formula, case, method, remark, result
gas-phase dissociative ionization e⁻ + SiMe3(NEt2) → SiMe2(NEt2) + CH3⁺ + 2 e⁻, -, B2GP-PLYP-D3(BJ)//ωB97X-D3(BJ), not checked against measurements, 0 K thermochemical limit for the reaction 13.54 eV
CHCHCHCCH adsorbed on Hf/N-terminated HfN(100), -, rev-vdW-DF2, the program warned about an electronic state, net atoms-in-molecules (AIM) charge of the adsorbate -1.30 e; change in work function due to adsorption of one adsorbate per 1.03 nm² 0.47 eV; maximum harmonic vibrational wavenumber of the adsorbate 3058 cm⁻¹
bare RuAl(110), "surface Ru atom (bonded to 6 Al and 4 Ru, and to Cl of the adsorbate; 0.1 Å above the adsorbate-free surface's top heavy atom) beside reacted HCl (split into Cl (on Al and Ru) and H (on Ru)), coverage 1.00 per nm²", r2SCAN ΔSCF on r2SCAN+rVV10 geometries, "its lab check passed, but had no case like this; other products may be lower", Ru 3d5/2 chemical shift referenced to the substrate's own Ru 3d5/2 line 0.00 eV; initial-state part of BE(Ru 3d5/2) − BE(substrate Ru 3d5/2) 0.13 eV; Ru 3d5/2 final-state shift vs. the substrate line -0.13 eV
amorphous indium gallium zinc oxide with an atomic ratio of In:Ga:Zn = 1:1:4, "In atom (neighbours O at 2.08, 2.14, 2.14, 2.15 and 2.21 Å; nearest metal Zn at 3.12 Å; 4.02 Å from the defect) at an O vacancy (charge +1; the missing O was bonded to 1 Ga and 3 Zn; nearest metals Ga at 1.7 Å, Zn at 1.7 Å, Zn at 2.2 Å, Zn at 2.6 Å and Zn at 2.9 Å)", HSE06 on r2SCAN geometries, not checked against measurements; a learned potential made the glass; this method's Ga and In couplings were 30 to 70% too small in two measured radicals; the isotropic part lacks core polarization; this form is never the stable one in HSE06, isotropic ¹¹⁵In HFCC -15.5 MHz; ¹¹⁵In A-tensor principal value (smallest by absolute value) -15.1 MHz; ¹¹⁵In HFCC (intermediate-magnitude principal component) -15.5 MHz; ¹¹⁵In HFCC (largest-magnitude principal component) -15.7 MHz
the reaction Co(Cp)* → Co* + (Cp)* on Si-terminated CoSi2(111), -, RPBE//rev-vdW-DF2, this method puts whole depositions too far uphill, reaction energy for separately adsorbed reactants and products 1.25 eV
bare Ru(0001) slab, "reaction Ru(tmm)(CO)3 → Ru(tmm)(CO)2* + CO* (Ru(tmm)(CO)3 = tricarbonyl(trimethylenemethane)ruthenium) at a full inhibitor layer of butylamine (bound by BuNH2 → C4H10N* + ½ H2; 2.5 per nm²), 1.57 nm² cell, gas at 10 Pa", transition-state theory on optB88-vdW//r2SCAN+rVV10, "not checked against measurements; from a constrained structure, not a true saddle; the inhibitors move aside, over an unknown barrier; the rate leaves out the wait in a deeper state, so may be far too fast; the top may be a constrained point on the way into the layer; with estimated vibrations", "log10 of the net rate per site in s⁻¹ at 150 °C, for this reaction in the absence of competing ones -6.9; log10 of the net rate per site in s⁻¹ at 250 °C, for this reaction in the absence of competing ones -5.7; log10 of the net rate per site in s⁻¹ at 350 °C, for this reaction in the absence of competing ones -4.9"
O-site Cl dopant in a-InGaZnO₄ (270 K/ps quench), "charge -1, as a chloride ion, with two electrons trapped near it, with Cl bonded to Zn at 2.28 Å, Zn at 2.55 Å, In at 2.76 Å", r²SCAN, a learned potential made the glass, highest harmonic vibrational frequency of the defect atoms (host fixed) 250 cm⁻¹; Bader charge on that Cl atom -0.67 e
the aqueous cleavage of the Si-O bond of SiF3-OSi(OH)2F (a cluster model of SiO2) by acid hydrolysis with H3O⁺, "3 further explicit waters, etchant at 1 mol/L, an alternative to the lowest path found, associative path", ωB97M-V/C-PCM//B3LYP-D4, "this method missed its lab check; probably too high, as the hydronium must stay beside the bond", "effective activation Gibbs energy at 25 °C (maximum rise above the lowest preceding minimum, reactants included) 80.3 kJ/mol"
F at the Cu(111)/TiN(111) coincidence interface with N-terminated TiN, "one solute atom per 0.66 nm², matched at 4:3 surface cells, rotated by 30°, TiN strained by -2.4% and -2.4%", r²SCAN, "not checked against measurements; an idealized interface, with no sites tried inside the TiN", "ΔE_seg (free surface) for a solute moving from a bulk Cu substitutional site onto the TiN fracture surface, negative if bound -3.52 eV"
"4H-SiC(0001), with one OH on each top Si atom", "ordered monolayer of the silanetriol C8H20O3Si (O-H* + R-Si(OH)3 → O-Si(OH)2R* + H2O, R = octyl), 4.88 molecules per nm², 2 per cell", rev-vdW-DF2, not checked against measurements; on the hexagonally stacked one of this polytype's two terraces; the silanes aren't cross-linked, "ΔE_rxn per molecule (vs uncoated surface + gas, negative if favourable) -0.43 eV; SAM formation energy per area vs the unfunctionalized surface and gas-phase precursor (favorable when negative) -2.1 eV/nm²"
reaction Ti(N(CH3)2)2Cl2(g) + 4 Al(CH3)2Cl(g) + 3/2 H2(g) → TiAl(s) + 3 Al(CH3)Cl2(g) + 2 CH3NCH2(g) + 5 CH4(g), -, r2SCAN+rVV10//rev-vdW-DF2, "this method missed its lab check, putting depositions too far uphill", electronic energy of reaction 0.21 eV; reaction free energy at 200 °C with each gas at 1 bar -1.44 eV; reaction free energy at 300 °C with each gas at 1 bar -1.79 eV; reaction free energy at 400 °C with each gas at 1 bar -2.13 eV
gas-phase insertion pathway from NbI₅ + SiH₂ to Nb(SiH₂I)I₄, -, ωB97X-D3(BJ), the bond is only partly broken in the product, Hirshfeld charge on Nb in the product 0.37 e; Hirshfeld charge on Si in the product 0.12 e